Relaxed structures from a DFT study of Cr on Si's site at the Si core of the basal 90° Shockley partial in SiC (P63mc)

They can include metastable forms and reference structures, such as a clean host or a free molecule. Learned potentials proposed many of the starting structures, and made any amorphous part.

The defect in the dipole's cell (C448CrSi447, charge -1, net moment 3 μB), relaxed in r2SCAN:
896
Lattice="19.5527 -20.1928 -1.5565 17.7566 20.1928 1.5522 0 0 12.3107" pbc="T T T"
Si 8.973 -2.386 -0.185
C 8.888 -5.506 -0.063
C 17.591 -17.96 -0.014
Si 19.378 -17.34 -0.009
C 19.461 -15.446 -0.011
Si 15.948 -14.787 -0.011
Si 21.248 -14.822 -0.012
C 15.974 -12.898 -0.011
C 21.285 -12.921 -0.014
Si 14.207 -12.274 -0.012
Si 19.513 -12.287 -0.012
Si 24.853 -12.306 -0.021
C 14.203 -10.4 -0.013
C 19.518 -10.396 -0.012
C 24.863 -10.397 -0.015
Si 12.427 -9.791 -0.014
Si 17.74 -9.765 -0.012
Si 23.079 -9.758 -0.013
Si 28.431 -9.75 -0.017
C 12.408 -7.917 -0.019
C 17.713 -7.873 -0.011
C 23.063 -7.854 -0.011
C 28.44 -7.824 -0.01
Si 8.881 -7.355 -0.035
Si 14.167 -7.283 -0.013
Si 19.482 -7.242 -0.01
Si 24.844 -7.203 -0.009
Si 30.231 -7.19 -0.017
C 14.124 -5.406 -0.01
C 19.423 -5.353 -0.009
C 24.798 -5.311 -0.005
C 30.26 -5.277 -0.021
Si 10.641 -4.888 -0.02
Si 5.409 -4.814 -0.022
Si 15.868 -4.748 -0.007
Si 21.189 -4.709 -0.011
Si 32.082 -4.675 -0.014
Si 26.577 -4.614 0.018
C 10.651 -3.056 -0.009
C 5.493 -2.927 -0.019
C 15.766 -2.857 0
C 21.067 -2.814 -0.015
C 32.198 -2.773 -0.029
C 26.426 -2.748 0.008
Si 13.984 -2.253 0.002
Si 3.794 -2.238 0.01
Si 19.256 -2.2 -0.007
Si 24.614 -2.147 -0.005
Si 30.404 -2.089 -0.021
C 13.781 -0.365 0.026
C 19.048 -0.313 -0.004
C 36.024 -0.3 -0.007
C 4.06 -0.345 0.071
Si 5.935 0.244 0.122
Si 11.989 0.23 0.07
Si 27.21 0.501 0.394
Si 9.405 0.206 1.201
C 8.072 -3.029 1.362
Si 25.096 0.498 1.411
C 8.969 2.097 1.412
C 20.24 -17.978 1.533
C 22.124 -15.465 1.529
C 16.815 -15.426 1.528
Si 18.59 -14.805 1.527
Si 23.923 -14.848 1.521
C 13.328 -12.879 1.528
C 18.626 -12.91 1.527
C 23.955 -12.938 1.52
Si 16.859 -12.279 1.527
Si 22.179 -12.295 1.525
C 11.548 -10.411 1.526
C 16.858 -10.396 1.527
C 22.187 -10.398 1.526
C 27.539 -10.404 1.521
Si 9.771 -9.81 1.524
Si 15.082 -9.776 1.527
Si 20.405 -9.763 1.527
Si 25.759 -9.748 1.524
C 9.762 -7.945 1.511
C 15.058 -7.893 1.525
C 20.381 -7.865 1.529
C 25.758 -7.83 1.528
Si 11.526 -7.326 1.525
Si 16.818 -7.256 1.528
Si 22.157 -7.229 1.528
Si 27.546 -7.166 1.532
C 6.256 -5.458 1.515
C 11.505 -5.465 1.528
C 16.763 -5.371 1.531
C 22.098 -5.338 1.53
C 27.545 -5.242 1.542
Si 8.028 -4.878 1.457
Si 13.237 -4.787 1.529
Si 18.518 -4.727 1.531
Si 23.873 -4.685 1.531
Si 29.387 -4.607 1.531
C 2.894 -2.871 1.541
C 13.163 -2.896 1.541
C 18.401 -2.834 1.533
C 23.741 -2.793 1.532
C 29.586 -2.733 1.53
Si 6.374 -2.358 1.526
Si 11.393 -2.31 1.525
Si 16.603 -2.216 1.54
Si 21.924 -2.183 1.531
Si 33.13 -2.167 1.527
C 21.684 -0.297 1.529
C 33.38 -0.272 1.502
Si 19.891 0.325 1.539
Si 35.174 0.34 1.524
Si 29.984 0.435 1.531
C 14.38 2.18 1.549
C 19.723 2.219 1.541
Si 5.186 2.799 1.543
Si 10.753 2.761 1.514
Si 16.153 2.823 1.545
Si 21.471 2.859 1.54
Si 31.88 2.912 1.544
C 5.252 4.699 1.534
C 10.688 4.663 1.53
C 16.067 4.714 1.542
C 21.396 4.746 1.545
C 31.935 4.795 1.544
Si 7.059 5.312 1.508
Si 12.47 5.32 1.538
Si 17.838 5.355 1.542
Si 28.428 5.454 1.549
C 7.078 7.233 1.526
C 12.443 7.231 1.54
C 17.797 7.251 1.543
C 23.119 7.278 1.547
C 28.426 7.321 1.543
Si 10.654 7.861 1.537
Si 16.013 7.872 1.542
Si 21.342 7.884 1.544
Si 26.651 7.911 1.548
C 10.657 9.778 1.541
C 16.006 9.767 1.543
C 21.328 9.763 1.542
C 26.642 9.774 1.538
Si 14.228 10.408 1.543
Si 19.558 10.395 1.543
Si 24.866 10.379 1.54
C 24.864 12.248 1.535
C 14.251 12.313 1.546
C 19.572 12.286 1.544
Si 16.039 12.933 1.546
Si 21.347 12.897 1.542
C 16.099 14.827 1.548
C 21.391 14.78 1.542
Si 17.893 15.451 1.549
Cr 27.643 -2.086 1.592
C 11.154 -0.42 1.591
C 1.353 -0.315 1.551
C 16.386 -0.33 1.557
Si 3.157 0.304 1.567
Si 14.568 0.286 1.582
C 3.359 2.195 1.55
C 30.119 2.323 1.559
C 24.92 2.365 1.552
Si 26.673 2.975 1.605
C 26.668 4.838 1.574
Si 23.149 5.396 1.551
C 18.014 17.347 1.554
Si 16.265 17.997 1.551
C 28.272 -0.16 1.743
C 6.747 -0.523 1.758
C 8.278 -0.527 2.471
Si 8.808 -2.358 2.905
Si 8.88 -7.342 3.045
C 8.876 -5.481 3.019
Si 10.615 -4.832 3.049
C 24.392 -0.25 3.006
C 30.858 -0.226 3.027
Si 22.551 0.351 3.049
Si 7.944 2.722 2.971
C 7.956 4.645 3.025
C 17.586 -17.96 3.068
Si 19.374 -17.339 3.07
C 19.458 -15.446 3.067
Si 15.954 -14.779 3.067
Si 21.245 -14.821 3.066
C 15.979 -12.894 3.067
C 21.283 -12.92 3.064
Si 14.209 -12.276 3.068
Si 19.512 -12.287 3.066
Si 24.856 -12.308 3.057
C 14.205 -10.403 3.067
C 19.517 -10.396 3.067
C 24.865 -10.398 3.062
Si 12.43 -9.796 3.064
Si 17.739 -9.766 3.067
Si 23.08 -9.757 3.065
Si 28.431 -9.749 3.062
C 12.414 -7.927 3.059
C 17.712 -7.874 3.068
C 23.065 -7.852 3.066
C 28.439 -7.822 3.071
Si 14.169 -7.284 3.063
Si 19.481 -7.243 3.068
Si 24.847 -7.201 3.065
Si 30.231 -7.19 3.072
C 14.127 -5.406 3.064
C 19.421 -5.354 3.07
C 24.805 -5.306 3.066
C 30.262 -5.277 3.081
Si 5.41 -4.819 3.064
Si 15.868 -4.746 3.07
Si 21.187 -4.711 3.069
Si 32.088 -4.681 3.074
Si 26.587 -4.607 3.077
C 5.499 -2.941 3.072
C 10.573 -2.937 3.055
C 15.763 -2.853 3.077
C 21.061 -2.819 3.071
C 32.214 -2.79 3.089
C 26.446 -2.734 3.145
Si 3.788 -2.248 3.08
Si 13.975 -2.247 3.085
Si 19.253 -2.201 3.074
Si 24.648 -2.144 3.053
Si 30.438 -2.089 3.058
C 13.695 -0.364 3.139
C 3.978 -0.349 3.11
C 19.039 -0.316 3.072
C 36.014 -0.298 3.077
Si 5.769 0.242 3.145
Si 0.512 0.323 3.094
Si 17.243 0.311 3.085
Si 32.589 0.371 3.058
C 6.072 2.132 3.067
C 11.662 2.122 3.085
C 17.068 2.205 3.081
C 22.354 2.242 3.081
C 32.729 2.267 3.079
Si 2.493 2.832 3.092
Si 13.453 2.785 3.089
Si 18.825 2.842 3.078
Si 24.077 2.916 3.098
Si 34.498 2.876 3.078
Si 29.29 3.002 3.094
C 13.377 4.684 3.079
C 18.74 4.73 3.08
C 24.032 4.793 3.099
C 29.306 4.856 3.085
Si 9.76 5.284 3.064
Si 15.157 5.338 3.081
Si 20.502 5.37 3.082
Si 25.785 5.437 3.107
Si 31.075 5.44 3.082
C 9.759 7.212 3.074
C 15.121 7.241 3.081
C 20.463 7.26 3.082
C 25.77 7.306 3.091
Si 7.978 7.87 3.068
Si 13.333 7.866 3.081
Si 18.683 7.878 3.081
Si 23.995 7.898 3.086
Si 29.31 7.917 3.083
C 13.331 9.772 3.082
C 18.672 9.765 3.081
C 23.983 9.766 3.08
Si 11.551 10.429 3.08
Si 16.898 10.401 3.082
Si 22.211 10.387 3.081
C 16.919 12.299 3.084
C 22.216 12.268 3.08
C 11.568 12.351 3.083
Si 18.699 12.919 3.083
Si 23.989 12.866 3.073
Si 13.364 12.961 3.083
C 18.756 14.808 3.086
C 13.413 14.86 3.084
Si 20.54 15.427 3.084
Si 15.223 15.473 3.086
C 15.343 17.37 3.088
Si 18.917 17.98 3.094
Si 11.819 0.222 3.186
C 27.541 2.379 3.155
Si 27.909 0.558 3.436
Si 8.341 0.215 4.292
C 8.058 -3.008 4.495
Si 29.989 0.544 4.478
C 8.797 2.083 4.502
C 20.239 -17.977 4.608
C 22.124 -15.463 4.603
C 16.809 -15.432 4.606
Si 18.587 -14.808 4.607
Si 23.922 -14.846 4.596
C 13.323 -12.888 4.607
C 18.624 -12.912 4.606
C 23.954 -12.937 4.596
Si 16.857 -12.28 4.607
Si 22.179 -12.294 4.602
C 11.548 -10.411 4.603
C 16.857 -10.397 4.607
C 22.188 -10.395 4.604
C 27.538 -10.405 4.597
Si 9.771 -9.811 4.598
Si 15.082 -9.774 4.605
Si 20.406 -9.761 4.605
Si 25.759 -9.748 4.601
C 9.763 -7.947 4.584
C 15.057 -7.891 4.604
C 20.384 -7.862 4.607
C 25.756 -7.829 4.605
Si 11.525 -7.324 4.589
Si 16.818 -7.256 4.606
Si 22.162 -7.224 4.605
Si 27.54 -7.167 4.61
C 6.257 -5.464 4.597
C 11.503 -5.459 4.582
C 16.762 -5.371 4.609
C 22.109 -5.33 4.608
C 27.527 -5.242 4.621
Si 8.02 -4.869 4.556
Si 13.243 -4.798 4.603
Si 18.517 -4.727 4.609
Si 23.887 -4.669 4.604
Si 29.333 -4.592 4.601
C 2.897 -2.865 4.621
C 13.177 -2.917 4.612
C 18.399 -2.834 4.613
C 23.762 -2.771 4.611
C 29.34 -2.624 4.593
Si 11.412 -2.364 4.625
Si 6.378 -2.299 4.608
Si 16.604 -2.217 4.616
Si 21.929 -2.178 4.608
Si 33.143 -2.169 4.612
Si 27.348 -2.068 4.645
C 1.368 -0.316 4.641
C 16.4 -0.33 4.623
C 21.682 -0.295 4.581
C 33.383 -0.276 4.614
Si 14.593 0.288 4.64
Si 19.888 0.326 4.602
Si 35.172 0.34 4.621
Si 25.121 0.378 4.593
C 3.374 2.19 4.634
C 14.396 2.182 4.622
C 19.718 2.219 4.616
C 24.962 2.281 4.631
C 30.153 2.398 4.625
Si 10.684 2.688 4.598
Si 5.206 2.784 4.627
Si 16.161 2.826 4.62
Si 21.464 2.86 4.616
Si 31.901 2.941 4.619
C 10.655 4.623 4.609
C 5.259 4.689 4.615
C 16.071 4.715 4.619
C 21.393 4.748 4.621
C 31.947 4.814 4.62
Si 7.066 5.299 4.587
Si 12.453 5.3 4.615
Si 17.841 5.356 4.62
Si 23.143 5.409 4.626
Si 28.428 5.446 4.632
C 7.081 7.225 4.603
C 12.435 7.22 4.617
C 17.799 7.252 4.62
C 23.115 7.286 4.624
C 28.426 7.316 4.624
Si 10.652 7.862 4.613
Si 16.014 7.873 4.619
Si 21.34 7.887 4.621
Si 26.651 7.91 4.627
C 10.657 9.779 4.617
C 16.007 9.768 4.62
C 21.327 9.765 4.62
C 26.642 9.772 4.616
Si 14.229 10.41 4.619
Si 19.557 10.396 4.621
Si 24.867 10.381 4.617
C 14.251 12.316 4.621
C 19.571 12.286 4.622
C 24.865 12.252 4.612
Si 16.04 12.934 4.622
Si 21.346 12.896 4.62
C 16.098 14.828 4.625
C 21.39 14.778 4.621
Si 17.893 15.453 4.626
C 18.013 17.351 4.633
Si 16.262 17.997 4.631
C 6.596 -0.402 4.687
Si 3.185 0.299 4.667
Si 26.676 2.967 4.675
C 26.665 4.832 4.651
C 11.023 -0.534 4.836
C 26.898 -0.228 4.787
C 9.482 -0.554 5.513
Si 8.973 -2.386 5.97
C 17.587 -17.963 6.142
Si 19.376 -17.341 6.147
C 19.46 -15.448 6.145
Si 15.942 -14.794 6.145
Si 21.247 -14.822 6.144
C 15.971 -12.903 6.144
C 21.284 -12.921 6.142
Si 14.206 -12.275 6.144
Si 19.513 -12.287 6.143
Si 24.854 -12.306 6.134
C 14.203 -10.401 6.143
C 19.518 -10.396 6.144
C 24.864 -10.396 6.14
Si 12.427 -9.792 6.142
Si 17.74 -9.765 6.144
Si 23.082 -9.753 6.142
Si 28.431 -9.753 6.138
C 12.407 -7.917 6.136
C 17.714 -7.873 6.145
C 23.07 -7.844 6.144
C 28.44 -7.827 6.144
Si 8.881 -7.356 6.12
Si 14.166 -7.283 6.143
Si 19.483 -7.241 6.145
Si 24.854 -7.193 6.144
Si 30.232 -7.196 6.136
C 8.887 -5.506 6.092
C 14.123 -5.406 6.146
C 19.424 -5.352 6.147
C 24.821 -5.283 6.149
C 30.258 -5.282 6.131
Si 10.641 -4.888 6.136
Si 5.409 -4.814 6.134
Si 15.867 -4.748 6.148
Si 21.19 -4.707 6.146
Si 32.08 -4.683 6.142
C 10.651 -3.056 6.146
C 5.494 -2.927 6.136
C 21.063 -2.813 6.148
C 32.169 -2.778 6.138
Si 30.372 -2.105 6.12
C 24.232 -0.263 6.101
C 30.657 -0.213 6.085
Si 22.489 0.346 6.127
Si 32.507 0.372 6.127
C 11.688 2.123 6.141
Si 7.955 2.726 6.09
C 7.96 4.648 6.124
Si 9.76 5.288 6.143
Si 7.978 7.87 6.145
Si 26.614 -4.61 6.18
C 15.765 -2.857 6.155
C 26.558 -2.677 6.247
Si 13.983 -2.253 6.157
Si 3.794 -2.238 6.166
Si 19.253 -2.199 6.151
Si 24.629 -2.121 6.162
C 13.781 -0.365 6.182
C 4.061 -0.345 6.226
C 19.048 -0.313 6.153
C 36.024 -0.301 6.152
Si 11.989 0.231 6.225
Si 0.508 0.324 6.169
Si 17.237 0.311 6.166
C 6.103 2.142 6.183
C 17.066 2.204 6.162
C 22.346 2.243 6.151
C 32.708 2.26 6.157
C 27.519 2.352 6.228
Si 2.49 2.835 6.167
Si 13.464 2.797 6.152
Si 18.825 2.839 6.158
Si 24.07 2.926 6.154
Si 29.273 2.946 6.176
Si 34.488 2.869 6.159
C 13.382 4.691 6.155
C 18.74 4.728 6.159
C 24.029 4.798 6.159
C 29.296 4.821 6.17
Si 15.16 5.341 6.156
Si 20.502 5.369 6.16
Si 25.785 5.437 6.182
Si 31.066 5.425 6.16
C 9.759 7.215 6.151
C 15.123 7.242 6.157
C 20.463 7.26 6.161
C 25.769 7.306 6.168
Si 13.334 7.865 6.155
Si 18.683 7.877 6.16
Si 23.994 7.898 6.163
Si 29.31 7.918 6.16
C 13.333 9.769 6.157
C 18.672 9.765 6.16
C 23.983 9.767 6.157
Si 11.554 10.423 6.157
Si 16.898 10.401 6.16
Si 22.211 10.387 6.158
C 11.573 12.339 6.16
C 16.919 12.299 6.161
C 22.217 12.268 6.157
Si 18.699 12.919 6.161
Si 23.99 12.863 6.152
Si 13.367 12.956 6.162
C 18.756 14.809 6.164
C 13.42 14.853 6.167
Si 20.541 15.43 6.163
Si 15.227 15.47 6.166
C 15.351 17.367 6.173
Si 18.919 17.981 6.175
Si 5.936 0.244 6.277
Si 27.174 0.531 6.519
Si 9.405 0.206 7.356
C 8.072 -3.029 7.518
Si 8.028 -4.878 7.612
Si 25.082 0.526 7.559
C 8.969 2.097 7.568
C 20.24 -17.979 7.688
C 22.124 -15.465 7.684
C 16.811 -15.43 7.682
Si 18.588 -14.807 7.682
Si 23.923 -14.848 7.676
C 13.326 -12.882 7.684
C 18.624 -12.911 7.682
C 23.955 -12.937 7.675
Si 16.857 -12.281 7.682
Si 22.179 -12.293 7.68
C 11.547 -10.411 7.682
C 16.858 -10.397 7.681
C 22.189 -10.394 7.681
C 27.539 -10.405 7.676
Si 9.771 -9.81 7.679
Si 15.082 -9.776 7.682
Si 20.406 -9.761 7.682
Si 25.759 -9.749 7.679
C 9.762 -7.945 7.666
C 15.057 -7.893 7.68
C 20.385 -7.862 7.684
C 25.758 -7.829 7.683
Si 11.526 -7.326 7.681
Si 16.818 -7.256 7.683
Si 22.162 -7.224 7.684
Si 27.546 -7.18 7.687
C 6.256 -5.458 7.67
C 11.505 -5.465 7.684
C 16.763 -5.371 7.686
C 22.109 -5.331 7.685
C 27.552 -5.264 7.698
Si 13.237 -4.787 7.684
Si 18.517 -4.726 7.686
Si 23.885 -4.674 7.687
Si 29.381 -4.649 7.686
C 2.896 -2.872 7.696
C 13.163 -2.896 7.696
C 18.396 -2.833 7.689
C 23.762 -2.782 7.688
C 29.455 -2.754 7.687
Si 6.374 -2.358 7.681
Si 11.393 -2.31 7.681
Si 16.601 -2.216 7.696
Si 21.927 -2.178 7.687
Si 33.119 -2.171 7.682
C 11.153 -0.42 7.747
C 1.355 -0.316 7.706
C 16.385 -0.33 7.713
C 21.688 -0.294 7.685
C 33.372 -0.278 7.658
Si 3.159 0.303 7.723
Si 14.567 0.286 7.737
Si 19.891 0.326 7.695
Si 35.17 0.338 7.681
Si 29.932 0.394 7.682
C 3.36 2.195 7.706
C 14.38 2.18 7.704
C 19.724 2.22 7.697
C 30.089 2.29 7.715
C 24.914 2.381 7.707
Si 5.186 2.799 7.699
Si 10.753 2.761 7.669
Si 16.153 2.823 7.7
Si 21.471 2.861 7.695
Si 31.862 2.894 7.7
C 5.252 4.699 7.69
C 10.689 4.663 7.685
C 16.067 4.714 7.697
C 21.396 4.747 7.7
C 26.667 4.842 7.73
C 31.924 4.782 7.699
Si 7.059 5.312 7.663
Si 12.47 5.32 7.694
Si 17.839 5.355 7.697
Si 23.149 5.398 7.707
Si 28.427 5.455 7.705
C 7.079 7.233 7.681
C 12.444 7.23 7.695
C 17.798 7.251 7.698
C 23.119 7.279 7.703
C 28.426 7.321 7.698
Si 10.655 7.861 7.692
Si 16.013 7.872 7.697
Si 21.342 7.884 7.7
Si 26.651 7.911 7.704
C 10.657 9.777 7.695
C 16.006 9.767 7.698
C 21.328 9.763 7.697
C 26.642 9.774 7.694
Si 14.228 10.407 7.698
Si 19.558 10.395 7.698
Si 24.866 10.379 7.695
C 24.864 12.248 7.69
C 14.251 12.312 7.701
C 19.572 12.286 7.699
Si 16.04 12.932 7.701
Si 21.347 12.897 7.697
C 16.099 14.826 7.704
C 21.391 14.779 7.698
Si 17.894 15.451 7.705
C 18.014 17.347 7.712
Si 16.265 17.996 7.709
Si 27.655 -2.091 7.759
Si 26.668 2.983 7.76
C 6.748 -0.523 7.913
C 28.161 -0.237 7.892
C 8.279 -0.527 8.626
Si 8.808 -2.358 9.06
Si 7.944 2.722 9.126
C 17.586 -17.961 9.22
Si 19.374 -17.339 9.224
C 19.458 -15.446 9.222
Si 15.953 -14.78 9.223
Si 21.245 -14.821 9.22
C 15.978 -12.895 9.222
C 21.283 -12.92 9.218
Si 14.209 -12.277 9.223
Si 19.512 -12.287 9.22
Si 24.856 -12.308 9.212
C 14.205 -10.404 9.222
C 19.517 -10.396 9.221
C 24.865 -10.398 9.217
Si 12.43 -9.796 9.22
Si 17.739 -9.766 9.221
Si 23.082 -9.754 9.22
Si 28.431 -9.753 9.218
C 12.414 -7.927 9.214
C 17.713 -7.874 9.222
C 23.07 -7.845 9.222
C 28.439 -7.828 9.227
Si 8.88 -7.343 9.2
Si 14.168 -7.284 9.218
Si 19.482 -7.242 9.223
Si 24.854 -7.195 9.223
Si 30.232 -7.197 9.23
C 8.876 -5.481 9.175
C 14.126 -5.407 9.219
C 19.423 -5.354 9.224
C 24.822 -5.288 9.223
C 30.26 -5.283 9.239
Si 5.41 -4.819 9.22
Si 10.615 -4.832 9.204
Si 15.867 -4.746 9.225
Si 21.188 -4.709 9.223
Si 32.086 -4.691 9.229
Si 26.616 -4.615 9.23
C 5.499 -2.941 9.228
C 10.573 -2.937 9.211
C 15.761 -2.853 9.232
C 21.058 -2.818 9.22
C 32.187 -2.797 9.234
C 26.565 -2.686 9.223
Si 3.789 -2.248 9.235
Si 13.974 -2.247 9.24
Si 19.251 -2.201 9.226
Si 24.67 -2.126 9.2
Si 30.408 -2.109 9.231
C 19.039 -0.315 9.227
C 36.014 -0.3 9.229
C 24.408 -0.24 9.159
C 30.827 -0.245 9.173
Si 0.512 0.322 9.248
Si 17.244 0.311 9.24
Si 22.555 0.354 9.206
Si 32.571 0.362 9.209
C 6.073 2.132 9.222
C 11.662 2.122 9.241
C 17.068 2.205 9.237
C 22.355 2.243 9.237
C 32.718 2.259 9.232
Si 2.493 2.832 9.247
Si 13.453 2.785 9.244
Si 18.825 2.842 9.234
Si 34.491 2.872 9.232
C 7.956 4.645 9.18
C 13.377 4.684 9.235
C 18.741 4.73 9.236
C 29.302 4.851 9.239
Si 9.76 5.284 9.219
Si 15.157 5.338 9.237
Si 20.502 5.37 9.238
Si 31.072 5.436 9.238
C 9.759 7.212 9.229
C 15.122 7.241 9.236
C 20.463 7.26 9.238
C 25.77 7.307 9.247
Si 7.978 7.869 9.223
Si 13.333 7.865 9.236
Si 18.683 7.877 9.237
Si 23.994 7.898 9.242
Si 29.31 7.916 9.238
C 13.331 9.771 9.237
C 18.672 9.765 9.237
C 23.983 9.766 9.235
Si 11.552 10.426 9.235
Si 16.898 10.401 9.237
Si 22.211 10.387 9.236
C 11.567 12.349 9.239
C 16.919 12.298 9.239
C 22.216 12.268 9.235
Si 18.7 12.918 9.239
Si 23.989 12.866 9.229
Si 13.365 12.957 9.238
C 18.757 14.807 9.241
C 13.413 14.856 9.24
Si 20.541 15.427 9.239
Si 15.223 15.47 9.242
C 15.335 17.369 9.244
Si 18.919 17.98 9.25
C 13.695 -0.364 9.295
C 3.978 -0.349 9.265
Si 5.769 0.242 9.301
Si 11.819 0.222 9.342
C 27.533 2.372 9.307
Si 24.075 2.921 9.258
Si 29.281 2.996 9.251
C 24.032 4.796 9.257
Si 25.785 5.438 9.264
Si 27.883 0.555 9.606
Si 8.341 0.215 10.448
Si 29.983 0.542 10.636
C 9.763 -7.947 10.739
Si 11.525 -7.324 10.744
C 11.503 -5.459 10.737
Si 8.02 -4.869 10.711
C 8.058 -3.008 10.651
C 23.762 -2.772 10.737
Si 21.93 -2.179 10.75
C 21.686 -0.296 10.735
C 8.797 2.083 10.657
Si 7.066 5.299 10.742
C 20.239 -17.976 10.762
C 22.124 -15.463 10.758
C 16.812 -15.429 10.761
Si 18.589 -14.807 10.761
Si 23.922 -14.847 10.751
C 13.324 -12.887 10.762
C 18.625 -12.911 10.76
C 23.955 -12.937 10.751
Si 16.859 -12.279 10.761
Si 22.179 -12.294 10.756
C 11.548 -10.411 10.759
C 16.858 -10.396 10.761
C 22.188 -10.396 10.758
C 27.538 -10.406 10.754
Si 9.772 -9.811 10.754
Si 15.082 -9.774 10.76
Si 20.406 -9.761 10.76
Si 25.758 -9.749 10.757
C 15.057 -7.89 10.759
C 20.384 -7.862 10.761
C 25.755 -7.83 10.762
Si 16.818 -7.256 10.761
Si 22.161 -7.225 10.762
Si 27.54 -7.17 10.766
C 6.257 -5.464 10.752
C 16.762 -5.371 10.763
C 22.108 -5.331 10.761
C 27.527 -5.246 10.777
Si 13.243 -4.798 10.758
Si 18.517 -4.727 10.764
Si 23.886 -4.671 10.76
Si 29.332 -4.593 10.769
C 2.897 -2.866 10.776
C 13.177 -2.918 10.768
C 18.399 -2.834 10.766
C 29.338 -2.624 10.771
Si 11.412 -2.364 10.781
Si 6.378 -2.299 10.764
Si 16.604 -2.217 10.771
Si 33.144 -2.17 10.76
Si 27.343 -2.079 10.847
C 6.596 -0.402 10.842
C 1.369 -0.316 10.796
C 16.4 -0.33 10.778
C 33.38 -0.276 10.759
Si 3.185 0.299 10.822
Si 14.592 0.288 10.795
Si 19.89 0.325 10.757
Si 35.171 0.34 10.77
Si 25.124 0.377 10.762
C 3.374 2.19 10.789
C 14.396 2.182 10.778
C 19.719 2.219 10.772
C 24.961 2.279 10.789
C 30.149 2.396 10.777
Si 10.684 2.688 10.753
Si 5.206 2.784 10.782
Si 16.161 2.825 10.775
Si 21.465 2.86 10.774
Si 31.899 2.939 10.774
Si 26.675 2.962 10.837
C 10.655 4.623 10.764
C 5.259 4.689 10.77
C 16.071 4.715 10.774
C 21.394 4.747 10.777
C 26.665 4.828 10.806
C 31.945 4.813 10.775
Si 12.453 5.3 10.771
Si 17.841 5.356 10.775
Si 23.143 5.409 10.784
Si 28.427 5.444 10.788
C 7.081 7.225 10.758
C 12.436 7.219 10.772
C 17.799 7.252 10.775
C 23.115 7.285 10.78
C 28.426 7.315 10.779
Si 10.652 7.861 10.769
Si 16.014 7.873 10.775
Si 21.34 7.886 10.777
Si 26.651 7.909 10.783
C 10.657 9.778 10.773
C 16.007 9.767 10.775
C 21.327 9.765 10.775
C 26.642 9.771 10.772
Si 14.229 10.409 10.775
Si 19.557 10.395 10.776
Si 24.868 10.381 10.773
C 14.251 12.315 10.777
C 19.571 12.286 10.777
C 24.865 12.252 10.767
Si 16.04 12.933 10.777
Si 21.346 12.896 10.775
C 16.099 14.827 10.779
C 21.39 14.778 10.776
Si 17.894 15.452 10.78
C 18.013 17.35 10.786
Si 16.262 17.996 10.783
C 11.023 -0.534 10.991
C 26.897 -0.237 10.959
C 9.482 -0.554 11.668
C 30.681 -0.196 12.234
Si 7.955 2.726 12.245
C 24.234 -0.273 12.26
Si 0.507 0.324 12.322
Si 17.238 0.311 12.32
Si 22.493 0.342 12.286
Si 32.517 0.378 12.278
C 6.103 2.142 12.338
C 11.688 2.123 12.296
C 17.066 2.204 12.317
C 22.347 2.241 12.308
C 32.716 2.266 12.31
Si 2.49 2.835 12.322
Si 13.465 2.797 12.308
Si 18.825 2.839 12.314
Si 24.073 2.92 12.314
Si 29.277 2.946 12.335
Si 34.492 2.872 12.313
C 7.96 4.648 12.28
C 13.382 4.691 12.31
C 18.74 4.728 12.314
C 24.03 4.794 12.316
C 29.297 4.822 12.324
Si 9.76 5.288 12.299
Si 15.16 5.341 12.311
Si 20.502 5.369 12.316
Si 25.785 5.434 12.338
Si 31.067 5.427 12.316
C 9.759 7.215 12.306
C 15.123 7.242 12.313
C 20.463 7.26 12.316
C 25.77 7.304 12.323
Si 7.978 7.869 12.301
Si 13.334 7.865 12.31
Si 18.683 7.877 12.315
Si 23.995 7.897 12.319
Si 29.31 7.918 12.315
C 13.333 9.769 12.312
C 18.672 9.765 12.315
C 23.983 9.766 12.312
Si 11.554 10.423 12.313
Si 16.898 10.401 12.315
Si 22.211 10.387 12.314
C 11.573 12.339 12.318
C 16.919 12.299 12.317
C 22.217 12.267 12.313
Si 18.699 12.919 12.316
Si 23.99 12.863 12.308
Si 13.367 12.956 12.318
C 18.756 14.809 12.319
C 13.42 14.852 12.321
Si 20.541 15.43 12.318
Si 15.227 15.47 12.319
C 15.351 17.367 12.319
Si 18.919 17.981 12.329
C 27.523 2.343 12.385
